Simulation summary

orthorhombic ScIn2Fe3O9 [Cmc2_1, no. 36] / DFT (r2SCAN) / net magnetic moment μ: 0.0 μ_B/atom
W2Sn2SSe7 [P3m1] / DFT (LDA) / formation enthalpy: -0.3 eV/atom
trigonal PtPd2NiSi2 [P3m1, no. 156] / DFT-PBEsol / cell volume per atom: 14 A^3/atom
tetragonal La2TiVO6 [P4/mmm, no. 123] / CHGNet 0.3.0 (machine-learned potential) / lowest ω_opt(Γ) (< 0 if imaginary): -78.51 1/cm
rhombohedral ZnTlGaO4 [R3m, no. 160], P = 4.5 GPa / DFT-PBEsol (remark: doubtful) / directional harmonic mean hole mass ⟨1/m_h*⟩⁻¹: 0.665 m_e
TbLaTe6, sheet, +0.8% biaxial strain in its plane / DFT-PBEsol / net magnetic moment μ: 0.8 μ_B/atom
Zr4Fe6CoSi6 [Im-3m] / DFT-PBE / unit cell dimension a: 7.769 angstrom
orthorhombic BaSrRu2O6 [Imm2, no. 44], strained +6.75% in shear between [001] and [100] / PET-OMat-S (machine-learned potential) / strain energy per atom: 10.09 meV atom⁻¹ / τ: 4.191 GPa